Simulation summary

Formula	Symmetry	Case	observed	Theory	Theoretical widest band gap in the vicinity of the Fermi level [eV]	Theoretical ε(lowest unoccupied) − ε(highest occupied) [eV]
ordered CuIn$_{0.5}$Ga$_{0.5}$S$_{2}$	I$\bar{4}$2m	-	-	mBEEF	0.712	0.712
cubic gallium nitride	-	antimony replacing gallium (SbGa), 1 out of 16	undoped GaN (cubic, F-43m): band gap 3.3 eV	hybrid DFT (HSE06)	1.785	1.308
Ca5ZnO6	C2/m	Hg substituting for Zn, 1 in 4	-	hybrid DFT (HSE06)	4.148	4.148
KBiO3	Pn-3	-	KBiO3 (phase not stated): band gap 2.04 eV	HISS	2.868	2.868